First-principles data

DD-r²SCAN + one-dimensional multiphonon theory with HSE06 coupling run on monoclinic hafnium oxide (P21/c), Sn–vacancy defect pair (Sn(Hf)–V(O)), O site, CN = 3 (Hf), d_avg = 2.08 Å, M = 0 μB (q = 0), 1 μB (q = -1) (remark: from an extrapolated curve; near or past the s-wave limit, so it only shows fast capture; such values missed their lab check badly, and real capture can be far faster) finished: direct multiphonon capture cross-section at 300 K (electron capture at charge 0) = 2.4e-14 cm²